r²SCAN+rVV10 run on Na2In2GeSe6 (Cc) finished: per-atom electron population of the occupied In(5s) states = 1.0, In 5s-band center vs. VBM (occupied states) = -5.50 eV, per-atom electron population of the occupied In(5p) states = 1.6, per-atom electron population of the occupied Ge(4s) states = 1.3, Ge 4s-band center vs. VBM (occupied states) = -9.07 eV, per-atom electron population of the occupied Ge(4p) states = 2.3
r²SCAN run on Ba3Al2Ge2 (Immm) finished: per-atom electron population of the occupied Ba(5p) states = 6.0, mean energy of the filled barium 5p states measured from the Fermi level = -14.00 eV, per-atom electron population of the occupied Al(3p) states = 2.5, mean energy of the filled aluminum 3p states measured from the Fermi level = -2.49 eV, per-atom electron population of the occupied Ge(4s) states = 1.5, mean energy of the filled germanium 4s states measured from the Fermi level = -8.12 eV